Calculated properties

Task: estimate the PET-MAD-S 1.6 (machine-learned potential) result for cubic SrZn$_{2}$ [Fd$\bar{3}$m].
Answer: formation enthalpy -0.18 eV atom⁻¹